Calculations on BaPbHfNbO₆ [#119] with vdW-DF-cx (remark: doubtful: the average over energy may be far from the value at the Fermi level itself, and can even change the other way) yield a density of electronic states g(E) within roughly 0.4 eV on either side of the Fermi level of 0.313 states/eV per atom.
With DFT-PBEsol, we obtain for TaNb2SiC4 [P3m1] (P3m1 order with 20% unlike pairs) a density of electronic states g(E) within roughly 0.4 eV on either side of the Fermi level of 0.422 states/eV per atom and a total energy minus that of the P3m1 configuration in which 40% of pairs are unlike of 0.193 meV per atom.
Calculations on Mg3BeN2O [P4/mmm] with PBEsol+U yield a volume per atom of 10.2 Å³/atom.
With HSE12s+SOC, we obtain for HfNi₆Ge₆ [#191] (+0.75% biaxial strain in the (0001) plane) a density of electronic states g(E) within roughly 0.4 eV on either side of the Fermi level of 0.403 states/eV per atom.
Calculations on AuOF [C2/m] with DFT-r2SCAN (remark: doubtful) yield a lattice parameter a of 4.959 Å.
Calculations on Pb₃SnSe₄ [#166] with DFT-r2SCAN yield a volume per atom of 28.9 Å³/atom.
With DFT-PBEsol, we obtain for FePt₂Ni [#47] a lattice parameter a of 2.676 Å, a unit cell dimension b of 3.639 Å, a c-axis lattice parameter of 5.385 Å, a ρ_calc of 15.98 g/cc and a mean distance to the closest neighbouring atom of 2.627 Å. Experimentally, FePt2Ni (ferronickelplatinum, P4/mmm) has a density of 15.39 g/cm³.
With DFT-r2SCAN, we obtain for Ga₅N₃As₂ [#160] (on the lattice of Ga5N3P2) a density of electronic states g(E) within roughly 0.2 eV on either side of the Fermi level of 0.047 states/eV per atom.
With vdW-DF2, we obtain for Cu7Sn [Fm-3m] a polycrystalline Poisson's ratio ν (Hill average) of 0.376, a polycrystalline longitudinal elastic wave velocity vl of 4.189 km/s, a transverse wave speed cT in a polycrystalline solid of 1.866 km/s and a Debye temperature ΘD from the average sound velocity of 257.6 K.
Calculations on ZrFe4Al8 [I4/mmm] (at 5 GPa) with HISS (remark: doubtful) yield a volume per atom of 14.2 Å³/atom.
With DFT-r2SCAN, we obtain for Zr₄MoCo [#97] a ρ_calc of 7.244 g/cc, a mean distance to the closest neighbouring atom of 2.775 Å, a lattice parameter a of 6.407 Å, a c-axis lattice parameter of 5.805 Å and an average nearest-neighbor distance at the 10-coordinate Mo site of 2.801 Å.
With DFT-r2SCAN, we obtain for Ru₅Mn₃ [#139] (remark: not the ground state; doubtful) a lowest zone-center optical phonon frequency (negative if imaginary) of 116.7 1/cm.
Calculations on YScAu₂Pb₂ [#156] with rev-vdW-DF2 (remark: doubtful: the average over energy may be far from the value at the Fermi level itself, and can even change the other way) yield a density of electronic states g(E) within roughly 0.2 eV on either side of the Fermi level of 0.242 states/eV per atom.
With optPBE-vdW, we obtain for HfMn₂P₂ [#139] a heat of formation of -0.76 eV per atom.
With PBEsol+DMFT, we obtain for CoMn₂TaO₆ [#1] a largest persistent d-electron local moment in the paramagnet of 4.742 μ_B and a max. d-shell μ_inst of 4.769 μ_B.
Calculations on Ti₈Ir [#139] with PET-OMat-S (machine-learned potential) (remark: without LO-TO splitting) yield a highest-frequency Γ mode without LO–TO splitting of 242 1/cm.
With AM05, we obtain for Co₂NiCuAl₄ [#38] (remark: doubtful: it includes the strain energy of another functional's geometry) a heat of formation of -0.53 eV per atom.
With rev-vdW-DF2, we obtain for PtSnSe₃ [#12] a hole conductivity effective mass (directional harmonic mean) of 1.301 m_0.
Calculations on Pt4Ag3 [I4/mmm] with DFT-PBEsol (remark: without LO-TO splitting) yield a highest-frequency Γ mode without LO–TO splitting of 186 1/cm.
Calculations on C₅H₄Cl₂OS₂ [#15] with SevenNet-0+D3(BJ) (machine-learned potential) yield a lowest zone-center optical phonon frequency (negative if imaginary) of 43.18 1/cm.
With DFT-PBEsol, we obtain for TiCo5 [F-43m] (remark: doubtful) a magnetization M of 1.07 μ_B/atom.
With DFT-HSE06, we obtain for Cs2YbBrCl3 [Cmcm] an energy relative to the Immm ordering of -30.18 meV per atom.
With PET-MAD-S 1.6 (machine-learned potential), we obtain for aluminum titanate [#58] (+2% biaxial strain in the (010) plane) a strain energy Es of 8.075 meV per atom and an average in-plane normal stress (+ tensile, − compressive) of 5.418 GPa.
Calculations on MgSiO3 post-perovskite [Cmcm] (-1% biaxial strain in the (001) plane) with DFT-HSE06 yield a lattice parameter a of 2.652 Å, a unit cell dimension b of 8.990 Å, a c-axis lattice parameter of 6.668 Å, a ρ_calc of 4.194 g/cc, a mean distance to the closest neighbouring atom of 1.833 Å and a shortest bond length from Si to its first coordination sphere of 1.787 Å. When unstrained MgSiO3 (enstatite, Pbca) is measured, the density is 3.25 g/cm³.
Calculations on Nb4Mo3Co2 [P-3m1] with DFT-PBEsol yield a density of electronic states g(E) within roughly 0.2 eV on either side of the Fermi level of 1.014 states/eV per atom, a spin polarisation near the Fermi level of 11.57 % and a maximum atom-resolved spin moment of 0.922 μ_B.
Calculations on Mg₄Sn₃GeAs₈ [#1] with PET-MAD-S 1.6 (machine-learned potential) yield a polycrystalline shear modulus in the Voigt-Reuss-Hill approximation of 23.30 GPa, an E_VRH of 60.92 GPa, a polycrystalline Poisson's ratio ν (Hill average) of 0.307, a polycrystalline longitudinal elastic wave velocity vl of 4.408 km/s, a transverse wave speed cT in a polycrystalline solid of 2.324 km/s and a Debye temperature ΘD from the average sound velocity of 257.6 K.
With MACE-MPA-0 (machine-learned potential), we obtain for NaHgSe [#12] (+1% uniaxial strain along [001]) a volume per atom of 32.3 Å³/atom.
Calculations on SrHfSe3 [Cmcm] with M08-SO yield a calculated smallest direct gap of 3.259 eV.
With PET-OMat-S (machine-learned potential), we obtain for In₂Al₂NAs₃ [#38] (+4.5% shear strain between [100] and [001]) a strain energy Es of 5.579 meV per atom and a shearing stress of 1.661 GPa.
Calculations on Ti3MnPd4 [P4/mmm] with PET-OMat-S (machine-learned potential) yield a volume per atom of 15.1 Å³/atom.
Calculations on Ru₂CoPtNi₂ [#99] with DFT (LDA) yield a magnetization M of 0.15 μ_B/atom.
Calculations on Hf7W6O30 [P3] with BLYP yield a heat of formation of -2.99 eV per atom.